DFT results

BaSrPb6 [Fm-3m, #225] by DFT-PBE => calculated energy band gap 0.0 eV
Al2TeSe [R3m, #160], 2D sheet, layer count 4 by PBE+D3(BJ) (remark: doubtful) => electron affinity χ 4.3 eV